beta-Si3N4 (space group P63/m), neutral N vacancy (site 1 of 2), 28-atom cell
functional: DFT-PBE
remark: doubtful
total spin moment per cell: 0.499 Bohr magnetons
maximum atom-resolved spin moment: 0.074 Bohr magnetons

CsCl-type CsBr (space group Pm-3m), neutral Li interstitial, 32-atom cell
functional: DFT-PBEsol
total spin moment per cell: 0.926 Bohr magnetons
maximum atom-resolved spin moment: 0.069 Bohr magnetons